When Ag3MgY2 (P-3m1, No. 164) is calculated with DFT-r2SCAN, the V/N is 22.1 Å³/atom.